compound  case  functional  remark  shortest bond from adsorbate Hf to surface O [Å]  largest change in Hf-O bond length on adsorption [Å]  largest change in C-O bond length on adsorption [Å]
Hf(OMe)4 adsorbed on amorphous SiO2 with 2.1 OSiMe3 and 2.1 OH per nm²  not dissociated, surface concentration 0.69E14 cm-2  r²SCAN+rVV10  one small patch, and a learned potential made the glass; the surface is metastable, as it has a lower form; at best metastable, as a reacted form is lower in r2SCAN+rVV10  2.39  0.065  0.017